DFT results

wurtzite gallium(III) nitride, N vacancy, charge 0, spin 1/2, about Cs symmetry, nucleus: Ga with 4 N at 1.94 to 1.96 Å, 6.05 Å from the atom with the most spin, mean of 2 alike | DD-PBE0 on HSE06 geometries (remark: the isotropic part lacks core polarization) | isotropic hf interaction constant a of ⁶⁹Ga 29.1 MHz | dipolar hyperfine coupling T(⁶⁹Ga) (A∥ = A_iso + 2T) 2.21 MHz